Computed values

formula  symmetry  case  functional  remark  result
NiP2W  P6_3/mmc  geometry optimized at the r²SCAN level  r2SCAN with spin–orbit coupling  -  a-axis ρ₀λ figure of merit in the constant-mean-free-path approximation 21.9 ×10⁻¹⁶ Ω m²; ρ₀λ product along c (constant mean free path approximation) 21.9 ×10⁻¹⁶ Ω m²; constant-mean-free-path ρλ (harmonic mean over the three principal axes) 21.9 ×10⁻¹⁶ Ω m²
bare Mo(110)  -  reaction MoCl5 → MoCl4* + Cl* at a full inhibitor layer of butylphosphonic acid (bound by BuPO3H2 → PC4H10O3* + ½ H2; 5.9 per nm²), less one molecule per cell,, 1.54 nm² cell  r2SCAN+rVV10  not checked against measurements; an unconfirmed saddle; the adsorbed precursor is ionized, so this holds only at about one per cell; the inhibitors move aside, over an unknown barrier; the reference layer relaxed to a lower form  energy barrier with respect to the adsorbed state 1.37 eV
gas-phase reaction TaF4(NiPr2) → TaF4 + NiPr2  -  -  a collision-limit estimate on ωB97M(2)//PBE0-D3(BJ)  not checked against measurements  common logarithm of an upper bound on the high-pressure-limit rate constant in s⁻¹ at 200 °C -20.9; common logarithm of an upper bound on the high-pressure-limit rate constant in s⁻¹ at 300 °C -13.7; common logarithm of an upper bound on the high-pressure-limit rate constant in s⁻¹ at 400 °C -8.7
aqueous-phase hydrolysis of the Si-Ge linkage by water in the Si(GeH3)3-GeH3 cluster representing SiGe  -  alt. to lowest path found, associative mechanism, pure H₂O, 3 additional explicit H₂O  r2SCAN-D4/SMD//B3LYP-D4  this method missed its lab check; ωB97M-V's barriers for Ge and SiGe are far above those from measured etch rates  Gibbs energy of activation at 25 °C taken as the largest increase from the reactants or any preceding minimum 129.3 kJ/mol
β-Si3N4(0001) (surface groups per nm²: 6.0 Si-H, 6.0 NH)  -  reaction Si-H* + SiMe3(NMe2) → Si-NMe2* + SiHMe3 (SiMe3(NMe2) = (dimethylamino)trimethylsilane), A = 1.50 nm², P = 10 Pa  transition-state theory on HSE06-D3(BJ)//r2SCAN+rVV10  r2SCAN+rVV10 missed its lab check on sticking probabilities; with estimated vibrations  log10 of the net turnover frequency in s⁻¹ at 150 °C, neglecting competing reactions -21.6; log10 of the net turnover frequency in s⁻¹ at 250 °C, neglecting competing reactions -18.1; log10 of the net turnover frequency in s⁻¹ at 350 °C, neglecting competing reactions -15.7; log10 of the net turnover frequency in s⁻¹ at 450 °C, neglecting competing reactions -14.0
gas-phase dissociative electron attachment e⁻ + Ga(C5Me5)Me2 → GaMe2 + C5Me5⁻  -  -  r2SCAN-D4//ωB97X-D3(BJ)  not checked against measurements  thermochemical threshold at 0 K 1.35 eV
gas-phase oxidative addition Ir(C2H4)(acac) + H2O → IrH(C2H4)(acac)(OH)  -  acac: acetylacetonate  transition-state theory with Eckart tunneling on PBE0-D3(BJ)//ωB97X-D3(BJ)  the same calculation in ωB97M-V missed its lab check on rates; overstated, as the saddle lies below the reactants; may be far slower at low pressure  log10 of the high-pressure-limit rate constant (cm³ molecule⁻¹ s⁻¹) at 100 °C -9.3; log10 of the high-pressure-limit rate constant (cm³ molecule⁻¹ s⁻¹) at 200 °C -9.4; log10 of the high-pressure-limit rate constant (cm³ molecule⁻¹ s⁻¹) at 300 °C -9.8; log10 of the high-pressure-limit rate constant (cm³ molecule⁻¹ s⁻¹) at 400 °C -10.2
gas-phase dissociation Ru(CO)(PMe3)⁺ → Ru(PMe3)⁺ + CO  -  -  ωB97M-V//ωB97X-D3(BJ)  not checked against measurements; far from the other functionals  ΔE_diss(0 K) 1.81 eV
baddeleyite-type HfO2  -  (N_{i}–H_{i}) defect complex, charge -1, spin 1/2, about C1 symmetry, nucleus: O with 1 N at 2.06 Å, 3 Hf at 2.09 to 2.15 Å and 1 H at 2.26 Å, 2.06 Å from the atom with the most spin  DD-PBE0 on HSE06 geometries  this charge is never the stable one  ¹⁷O hyperfine coupling (Axx + Ayy + Azz)/3 -55.1 MHz; anisotropic ¹⁷O hyperfine coupling constant b (A∥ = a + 2b) -58.1 MHz; e²qQ/h for ¹⁷O -3.04 MHz; ∫(ρ↑ − ρ↓) dV over the atom's Voronoi cell 0.335 electrons
second intermediate in the aqueous cleavage of the Si-N bond of Si(NH2)3-NHSiH3 (a cluster model of silicon nitride) by NH2OH (by its O)  -  3 further explicit waters, etchant at 1 mol/L, associative path; at this point: adduct  ωB97M-V/SMD//B3LYP-D4  -  Wiberg bond order between the central Si and the leaving N 0.54; partial charge on the central Si from IAO population analysis 1.72 e; IAO charge on the leaving N -1.00 e; Si–O Wiberg index for the newly created bond 0.57
bare (111)-oriented copper surface  -  ordered monolayer of the thiol C8H18S (R-SH → RS* + ½ H2, R = octyl)  optB88-vdW on rev-vdW-DF2 geometries  this kind of calculation missed its lab check; without the metal adatoms that real thiolates bind  packing density with the lowest energy per molecule among 3.64, 4.55 and 5.21 3.64 molecules/nm²
shorted HfO2-based FeCAP (Pca21 phase, (001) orientation) with NiSi2(001) electrodes terminated by nickel  -  single-domain film of 8 cation layers, abrupt interfaces, fluorite NiSi2 coherently strained to the film, cubic fluorite as the polarization reference  RPBE on r2SCAN+rVV10 geometries  not checked against measurements; the electrode is strained by up to 6.7%  E⊥ in the film (normal to the film plane, negative if opposing P) 0.8 MV/cm
SiBrI2 on tetragonal MoSi2(112) with Si termination  -  -  RPBE//rev-vdW-DF2  the same calculation in rev-vdW-DF2 missed its lab check  formation energy ΔEf with respect to gaseous HBr, SiH4, HI and H2 -2.46 eV
aqueous-phase HNCS  -  singlet, protonated at N; ligand, in any protonation state: thiocyanate  ωB97M-V/SMD//B3LYP-D4 with 12 explicit outer waters  a structure keeps a stray imaginary mode  average summed intrinsic atomic orbital charge of the outer-sphere waters 0.15 e
GaInO4Zn  P2/m  W_{Ga} center, Ga and Zn ordered in rows, charge +3, atom: Ga with 4 O at 1.83 to 1.93 Å, 3.3 Å from the defect  DFT (r2SCAN)  -  Ga Bader charge q (ground state) 1.90 e; change in Ga Bader charge relative to the perfect crystal -0.03 e
α-quartz GeO2  -  C_{i} center, atoms exchanged with reservoirs of the pure elements  rev-vdW-DF2 with HSE06 band edges  a lower state may be missing; not checked against measurements  ΔHf (EF = E_VBM + Eg/2) 2.63 eV; lowest-formation-energy charge state at midgap 2 e
a-InGaZnO (In:Ga:Zn = 1:2:1)  -  Ga atom (bonded to 4 O at 1.81 to 1.90 Å), no defects, quench #2  DFT (r2SCAN)  such values missed their lab check; a learned potential made the glass  ⁷¹Ga QCC (C_Q) 17.7 MHz; quadrupolar asymmetry parameter ηQ 0.79
dissociative electron attachment to gas-phase Co(SiH3)(CO)4 producing Co(CO)4⁻ and SiH3  -  -  r2SCAN-D4//ωB97X-D3(BJ)  not checked against measurements; the double hybrid and the other functionals disagree  thermochemical threshold at 0 K -0.55 eV
transition state for H diffusion into Al-terminated RuAl(100)  -  1.4 H/nm², most stable surface site ↔ most stable subsurface site within the top 2.15 Å  rev-vdW-DF2  -  maximum displacement of the host atoms 0.17 Å; host-lattice strain energy 0.34 eV
Si2Ti  Cmcm  C_{i} center  LAK + defect scattering theory  not checked against measurements  isotropic average of the dilute-limit defect resistivity per at.% 23.4 μΩ cm per at.%
Ru(0001) with no preadsorbed species  -  band of the C-H stretch of CH3 bonded to N (the 3rd highest in wavenumber of 5 such; one mode per cell) at the reacting site after the step Hf(NMe2)4 → Hf(NMe2)3* + NMe2*, slab model with a cell area of 1.0 nm²  r2SCAN+rVV10  not checked against measurements; the product may have lower forms  IIR per cell (E ⊥ surface) 0.1 km/mol
gaseous RuF(NH2)  -  name: amidofluororuthenium  ωB97M-V//ωB97X-D3(BJ)  -  ground-state spin multiplicity (2S + 1) 5
freestanding (001)-oriented ZrO2 thin film 6 cation layers thick, cut from the ferroelectric orthorhombic Pca2_1 phase  -  polar axis along c, N-for-O substitution on the positive face and H⁺ adsorption on the negative face, 1 of each per 27 Å² cell  r2SCAN+rVV10  not checked against measurements; sensitive to the arrangement of H  vacuum level (VL) offset of the +P face with respect to the −P face 1.32 eV
cubic AsB  F-43m  Si_{i} center, atoms exchanged with reservoirs of the pure elements  rev-vdW-DF2 with HSE06 band edges  a lower state may be missing; not checked against measurements  ΔHf (EF = E_VBM + Eg/2) 7.55 eV; lowest-formation-energy charge state at midgap 2 e